Simulation summary

| formula | symmetry | functional | result |
|---|---|---|---|
| cesium tetrabromothallate(III) | P2₁2₁2₁ | r²SCAN+rVV10 | u_rms(Br) along a at 298 K 0.198 Å; rms vibrational amplitude of Br in the b direction at 298 K 0.200 Å; √⟨u_c²⟩ of Br at 298 K 0.192 Å |
| Zn₂TeO₅ | C2/c | r²SCAN | u_rms(O) along a at 298 K 0.090 Å; rms vibrational amplitude of O in the b direction at 298 K 0.082 Å; √⟨u_c²⟩ of O at 298 K 0.088 Å |
| Sr₂MgRhO₆ | I4/m | r²SCAN | √⟨u_c²⟩ of Sr at 298 K 0.086 Å; √⟨u_⊥c²⟩ of Sr at 298 K 0.087 Å; √⟨u_c²⟩ of Mg at 298 K 0.066 Å; √⟨u_⊥c²⟩ of Mg at 298 K 0.068 Å; √⟨u_c²⟩ of Rh at 298 K 0.054 Å; √⟨u_⊥c²⟩ of Rh at 298 K 0.055 Å |
| ZnB4O7 | Cmcm | r²SCAN | u_rms(O) along a at 298 K 0.060 Å; rms vibrational amplitude of O in the b direction at 298 K 0.059 Å; √⟨u_c²⟩ of O at 298 K 0.058 Å |
| NiTeO₄ | P2₁/c | r²SCAN+U | u_rms(Ni) along a at 298 K 0.065 Å; rms vibrational amplitude of Ni in the b direction at 298 K 0.070 Å; √⟨u_c²⟩ of Ni at 298 K 0.065 Å; u_rms(Te) along a at 298 K 0.051 Å; rms vibrational amplitude of Te in the b direction at 298 K 0.051 Å; √⟨u_c²⟩ of Te at 298 K 0.049 Å |
| Li4SeO5 | C2/c | r²SCAN | u_rms(Li) along a at 298 K 0.112 Å; rms vibrational amplitude of Li in the b direction at 298 K 0.108 Å; √⟨u_c²⟩ of Li at 298 K 0.108 Å; u_rms(Se) along a at 298 K 0.061 Å; rms vibrational amplitude of Se in the b direction at 298 K 0.068 Å; √⟨u_c²⟩ of Se at 298 K 0.067 Å |
| barium hexagallate | P6₃mc | r²SCAN | √⟨u_c²⟩ of Ba at 298 K 0.071 Å; √⟨u_⊥c²⟩ of Ba at 298 K 0.072 Å; √⟨u_c²⟩ of Ga at 298 K 0.072 Å; √⟨u_⊥c²⟩ of Ga at 298 K 0.059 Å; √⟨u_c²⟩ of O at 298 K 0.071 Å; √⟨u_⊥c²⟩ of O at 298 K 0.069 Å |
| Hg₃BeS₄ | I-42m | r²SCAN | √⟨u_c²⟩ of Hg at 298 K 0.166 Å; √⟨u_⊥c²⟩ of Hg at 298 K 0.167 Å; √⟨u_c²⟩ of Be at 298 K 0.109 Å; √⟨u_⊥c²⟩ of Be at 298 K 0.110 Å; √⟨u_c²⟩ of S at 298 K 0.113 Å; √⟨u_⊥c²⟩ of S at 298 K 0.113 Å |